ordered Rb0.2Na0.8I (space group C2/m, No. 12) | PET-OMAD-S (machine-learned potential) | VRH shear modulus G 7.23 GPa | VRH Young's modulus 18.44 GPa | Poisson's ratio νH in the Hill approximation 0.276 | longitudinal sound velocity vl (polycrystalline) 2.491 km s⁻¹ | polycrystalline transverse sound velocity 1.386 km s⁻¹ | Debye temperature from elastic constants 139.4 K
NiNbTe5 (space group Cmcm, No. 63), 2D slab, 1 ML | BEEF-vdW | computed E_gap 0.00 eV
ZrMnIn3 (space group P2/m) | AM05 (remark: not the ground state) | net magnetic moment μ 0.73 μ_B/atom
Ni7Ti6 (space group R-3m, No. 166), (10-11) face, thickness t = 8.1 Å | GGA-PBEsol | specific surface energy 2.61 J/m^2
VNb2Si2 (space group P4/mbm, No. 127), (101) face, thickness t = 12.4 Å | HSE (remark: doubtful: it includes the strain energy of another functional's geometry) | specific surface energy 2.71 J/m^2
Mn4CrNb5 (space group P4/mmm, No. 123) | HSE | density of states N(E) averaged over approximately EF ± 0.2 eV 0.303 states/eV per atom | spin polarisation in the vicinity of the Fermi level -31.78 % | largest single-site spin moment (m_max) 1.789 μ_B
AuPb2I7 (space group P-1, No. 2), (100) face, thickness t = 8.6 Å | r2SCAN+SOC (remark: doubtful: it includes the strain energy of another functional's geometry) | specific surface energy 0.08 J/m^2
Ni2MgCa2 (space group P4/mbm, No. 127), neutral Ni vacancy defect (v_Ni), 30-atom cell, μi = μi(pure element) | GGA-PBEsol | energy of formation 0.16 eV
SnSi6C2Ge5 (space group P1, No. 1), P substitutional on Ge (P_Ge) (site 1 of 5), 1 out of 10 | GFN1-xTB (tight binding) | density of states N(E) averaged over approximately EF ± 0.4 eV 0.132 states/eV per atom
La2Cu2AlGa5 (space group Amm2) | r2SCAN+D3(BJ)-ATM+SOC | formation energy per atom -0.58 eV/atom
GeSbTe3, 2D slab | r²SCAN | WF 4.97 eV
FrRb2TaTe4 (space group I-42m), (001) surface, 9.2 Å film | HSE | ⟨dNN⟩ 3.015 Å | geometric slab thickness excluding atomic radii 7.319 Å | closest atom–atom distance 2.598 Å
Ni4Fe3 (space group Immm, No. 71), (001) face, thickness t = 8.7 Å | r²SCAN | density of states N(E) averaged over approximately EF ± 0.2 eV 0.821 states/eV per atom | spin polarisation in the vicinity of the Fermi level -67.67 % | largest single-site spin moment (m_max) 3.026 μ_B
NiIrGe2 (space group Pmc21, No. 26), neutral Ge vacancy defect (v_Ge) (next to 2 Ge, 2 Ir and 4 Ni), 32-atom supercell | rev-vdW-DF2 | density of states N(E) averaged over approximately EF ± 0.4 eV 0.433 states/eV per atom
SnNbS3Se (space group Pm, No. 6) | LDA | density of states N(E) averaged over approximately EF ± 0.4 eV 0.368 states/eV per atom
CuBaK2N6O12 (space group Fmmm, No. 69), neutral N vacancy defect (v_N) (site 2 of 3), 44-atom supercell | r²SCAN | average outward relaxation of the first-neighbor shell around the defect -0.532 Å | largest host-atom relaxation distance 1.207 Å